Calculated properties

- RaMn<sub>2</sub>P<sub>2</sub> in I4/mmm: r²SCAN radium electric field gradient (V<sub>zz</sub>) -14.9 ×10²¹ V/m², quadrupole asymmetry parameter for radium 0.00, manganese electric field gradient (V<sub>zz</sub>) 2.87 ×10²¹ V/m², quadrupole asymmetry parameter for manganese 0.00, magnitude of C<sub>Q</sub>(Mn) 22.9 MHz, position of the highest-frequency peak in the manganese NQR spectrum 6.87 MHz
- Ti<sub>2</sub>Ni<sub>2</sub>AlSb in I-42d: r²SCAN Ti–Ni nearest-neighbor distance 2.44 Å, Ni–Al nearest-neighbor distance 2.48 Å, Ni–Sb nearest-neighbor distance 2.54 Å
- Sr<sub>8</sub>Pd<sub>5</sub>Au in I-4: r²SCAN plasma frequency 2.74 eV, Fermi-surface rms average of v<sub>F</sub> 4.63 ×10⁵ m/s, product of resistivity and mean free path 31.9 ×10⁻¹⁶ Ω m², ħω_p,min 2.70 eV, ħω_p (max) 2.76 eV, ρλ product along the best axis 31.4 ×10⁻¹⁶ Ω m²
- CoRuSi in P4/nmm: r²SCAN real relative permittivity (n² − k²) at 633 nm 1.2, imaginary part of the dielectric function at 633 nm 21
- Sr3CaMn2O5S2 in I-4m2: HSE computed direct gap E<sub>g</sub>^dir 2.90 eV
- Na<sub>2</sub>CaCuBr<sub>5</sub> in Cmc2<sub>1</sub>: r²SCAN+rVV10 average QTAIM charge of Na 0.89 e, average QTAIM charge of Ca 1.54 e, average QTAIM charge of Cu 0.49 e, average QTAIM charge of Br -0.76 e
- Ni12SiSb3 in P4/mmm: r²SCAN Ni 3d projected DOS at the Fermi level (states/eV per Ni atom) 0.81, Si 3p projected DOS at the Fermi level (states/eV per Si atom) 0.24, Sb 5s projected DOS at the Fermi level (states/eV per Sb atom) 0.021, Sb 5p projected DOS at the Fermi level (states/eV per Sb atom) 0.57
- K<sub>4</sub>Pm<sub>3</sub>AcO<sub>8</sub> in R-3m: HSE (remark: 4f levels left out) computed E<sub>g</sub> (with SOC) 4.67 eV
- C<sub>12</sub>H<sub>7</sub>Br<sub>3</sub>O in P-1: r²SCAN+rVV10 hole mass m<sub>h</sub> at 10 degrees from [111] 7.3 m0, hole mass m<sub>h</sub> at 8 degrees from [11−1] 9.3 m0, valence-band hole effective mass at an angle of 17° to a 23 m0
- NpCm<sub>2</sub>O<sub>6</sub> in P-3m1: HSE computed direct gap E<sub>g</sub>^dir 1.98 eV
- Cs3RbHg2Cl8 in P-3m1: r²SCAN+rVV10 mean atomic volume 36.1 Å³/atom
- CsBaRhO3 in C2/m: r²SCAN formation energy from the elements -1.73 eV per atom
- La<sub>2</sub>CoP in Amm2: r²SCAN net spin moment 0.06 μB/atom
- C<sub>10</sub>H<sub>22</sub>MgN<sub>4</sub>O<sub>16</sub>P<sub>4</sub> in P-1: r²SCAN+rVV10 H–O nearest-neighbor distance 0.97 Å, N–H nearest-neighbor distance 1.04 Å, H–C nearest-neighbor distance 1.07 Å, N–C nearest-neighbor distance 1.33 Å, C–O nearest-neighbor distance 1.43 Å, P–O nearest-neighbor distance 1.50 Å
- LaCu<sub>2</sub>Zn in Pnma: r²SCAN plasma frequency 3.88 eV, Fermi-surface rms average of v<sub>F</sub> 4.74 ×10⁵ m/s, product of resistivity and mean free path 16.5 ×10⁻¹⁶ Ω m², ħω_p,min 2.92 eV, ħω_p (max) 4.63 eV, ρλ product along the best axis 12.1 ×10⁻¹⁶ Ω m²
- CaPb2SnCl8 in P2/m: r²SCAN+rVV10 effective electron mass in the b direction 0.42 m0, m<sub>e</sub>* at 16° from c 0.98 m0, effective mass of electrons at an angle of 16° to the normal of the (100) plane 3.7 m0